Calculated properties

formula  symmetry  system  method  remark  energy of substitution [eV]
orthorhombic CsKSb₃  Fmmm, orthorhombic  strontium replacing potassium, 1 in 6  DFT-LDA  doubtful: it includes the strain energy of another functional's geometry  -1.1
hexagonal Co₃Si  P6₃/mmc, hexagonal  aluminum replacing silicon, 1 in 6  HSE  doubtful: it includes the strain energy of another functional's geometry  -9.6
tetragonal SnGe₂  I4₁/amd, tetragonal  arsenic replacing tin, 1 in 10  N12  doubtful: it includes the strain energy of another functional's geometry  0.2
monoclinic NbTe₄  C2/c, monoclinic  rhodium replacing niobium, 1 in 6  AM05  doubtful: it includes the strain energy of another functional's geometry  2.3
rhombohedral InGeTe  R3̄m, rhombohedral  aluminum replacing indium, 1 in 8  r2SCAN+D3(BJ)  -  -0.2
tetragonal TiCoAl  I4mm, tetragonal  niobium replacing titanium, 1 in 9  r²SCAN  -  0.3
tetragonal Cs₂MnFeC₆N₆  I4/mmm, tetragonal  boron replacing carbon, 1 in 12  PET-OMat-S (machine-learned potential)  -  0.5
tetragonal Cu₅Al₄  I4/mmm, tetragonal  palladium replacing copper (next to 4 Al and 8 Cu), 1 in 15  AM05  doubtful: it includes the strain energy of another functional's geometry  -1.3
D019 Ti₃Sn  P6₃/mmc, hexagonal  gallium replacing tin, 1 in 6  MACE-MPA-0 (machine-learned potential)  -  0.0
tetragonal V₃Mn₂Fe  P4/mmm, tetragonal  nickel replacing manganese, 1 in 8  SevenNet-0 (machine-learned potential)  -  0.3
monoclinic Pt₅Ni₃Ge₇Si  Pm, monoclinic  arsenic replacing germanium (site 7 of 7), 1 in 21  optB88-vdW  doubtful: it includes the strain energy of another functional's geometry  0.3
tetragonal Sr₂Cu₂SSeF₂  P4mm, tetragonal  zinc replacing copper, 1 in 8  r²SCAN  -  1.4
Cd3PCl3  Pm  N substituting for P, 1 in 4  MACE-MPA-0+D3(BJ) (machine-learned potential)  -  1.1
cubic Y₄IrIn  F4̄3m, cubic  cobalt replacing iridium, 1 in 4  SevenNet-l3i5 (machine-learned potential)  -  1.6
WAs2  C2/m  Te substituting for As (6-fold site), 1 in 24  LAK  doubtful: it includes the strain energy of another functional's geometry  1.6
orthorhombic CuGeO₃  Pmma, orthorhombic  vanadium replacing germanium, 1 in 8  r2SCAN+D3(BJ)  not the ground state  -2.1
tetragonal Sr₂Pt₄CuAl₃  P4̄m2, tetragonal  nickel replacing copper, 1 in 4  BLYP  doubtful: it includes the strain energy of another functional's geometry  0.3
monoclinic In₄GaAlSb₆  C2, monoclinic  tin replacing indium (site 1 of 4), 1 in 12  GGA-PBEsol  -  0.1
V5S4  I4/m  Na substituting for V (7-fold site), 1 in 15  BEEF-vdW  doubtful: it includes the strain energy of another functional's geometry  1.5
B20 CoSi  P213  Cu substituting for Si, 1 in 16  PET-OMat-S (machine-learned potential)  -  1.4
rhombohedral As₂Te₃  -  chromium replacing tellurium (3-fold site), 1 in 21  r²SCAN  doubtful: it includes the strain energy of another functional's geometry  0.6
monoclinic CaY₂ZrP₄  P2/m, monoclinic  titanium replacing yttrium (site 2 of 2), 1 in 8  AM05  doubtful: it includes the strain energy of another functional's geometry  0.8
monoclinic Ba₂Zn₂PAsO  Cm, monoclinic  copper replacing zinc (site 2 of 2), 1 in 8  r²SCAN  -  0.9
orthorhombic Ba₂HfOS₃  Immm, orthorhombic  bromine replacing sulfur (next to 1 Hf), 1 in 15  PET-OMat-S (machine-learned potential)  -  -0.1